hydroxylated anatase TiO₂(001) at a terminal OH coverage of 4.7 nm⁻², S atom (bonded to H and C, and to Ti of the surface) of intact adsorbed HexSH, adsorbate coverage of 0.78 per nm² | r2SCAN+rVV10 (remark: the real surface's full reconstruction is left out) | length of the S–H bond: 1.34 Å | length of the S–C bond: 1.83 Å | S–Ti(surf) bond length: 2.74 Å | height along the surface normal, measured from the adsorbate-free slab's topmost heavy atom: 1.0 Å
zinc-blende ZnS(110) with a monolayer of H₂S (one per top-layer Zn) that is one-third dissociated to SH and H, surface S atom (bonded to 2 H; accepting an H bond from S, donating an H bond to S; 2.2 Å above the adsorbate-free surface's top heavy atom) beside reacted HBr (split into Br (on Zn) and H (on S)), adsorbate coverage of 0.82 per nm² | r2SCAN+rVV10 (remark: the surface is metastable, as it has a lower form; other products may be lower) | length of the S–H bond: 1.35 Å | H···A distance as acceptor A in S–H···A: 2.37 Å | H···S hydrogen-bond length (as donor): 2.58 Å